DFT results

With r2SCAN, we obtain for MgAl₂SiO₆ (space group P2₁2₁2₁) a ΔEf of -3.17 eV/atom.

Calculations on SrZr(BO₃)₂ (space group R3̄) with r2SCAN yield a ΔEf of -3.17 eV/atom.

With r2SCAN+rVV10, we obtain for Au4Bi2S (space group I4/mmm) a ΔEf of 0.14 eV/atom.

Calculations on zinc-blende GaAs (space group F-43m) with r2SCANh yield a ΔEf of -0.48 eV/atom. Measurements on GaAs (F-43m) find a formation enthalpy of -71 kJ/mol (298 K).

Calculations on Y₂ZnRuO₆ (space group P2₁/m) with r2SCAN yield a ΔEf of -2.60 eV/atom.

With r2SCAN, we obtain for CaMgZr₂N₄ (space group R3̄m) a ΔEf of -1.68 eV/atom.

Calculations on Mg3VN2Se2 (space group Pc) with r2SCAN+rVV10 yield a ΔEf of -1.28 eV/atom.

Calculations on VO₂ (vanadium dioxide) (space group P2₁/c) with r2SCAN yield a ΔEf of -2.61 eV/atom. Experimentally, VO2 (P21/c) has a formation enthalpy of -342 kcal/mol for V2O4 (298 K).

With r2SCAN+U, we obtain for SrFe₂O₃(O₂) (space group Amm2) a ΔEf of -1.78 eV/atom.

Calculations on Ba₃Y₂P₄ (space group P1̄) with r2SCAN yield a ΔEf of -1.42 eV/atom.

Calculations on TiGeNbTe4 (space group P-1) with r2SCAN+rVV10 yield a ΔEf of -0.60 eV/atom.

With r2SCAN, we obtain for GeNbO4 (space group P1) a ΔEf of -2.32 eV/atom.

With r2SCAN, we obtain for Hf₃O₄H₄ (space group P2₁/m) a ΔEf of -2.23 eV/atom.

With r2SCAN, we obtain for Ti₆Ge (space group P6₃/m) a ΔEf of -0.22 eV/atom.

With r2SCAN+rVV10, we obtain for LaMg₂AsS₅ (space group P2₁) a ΔEf of -1.48 eV/atom.

Calculations on LiZrCo₄ (space group F4̄3m) with r2SCAN yield a ΔEf of -0.09 eV/atom.